First-principles data

crystal; system; theory; remark; enthalpy change of the reaction at 298 K [eV]
the reaction Ir(CH2CHCHCH2)Cp(g) + 5/4 NH3(g) → Ir(s) + 3/4 CpH(g) + CH2CHCHCH2(g) + 5/4 HCN(g) + 3/2 H2(g); -; ωB97M(2) with measured sublimation enthalpies; the same calculation in ωB97M-V missed its lab check; 2.58
the reaction Rh(acac)(CO)2(g) + 3/2 CH3OH(g) → Rh(s) + 3/2 HCHO(g) + 3/2 C2H2(g) + 4 CO(g) + 7/2 H2(g); acac: acetylacetonate; ωB97M(2) with measured sublimation enthalpies; the same calculation in ωB97M-V missed its lab check; 7.48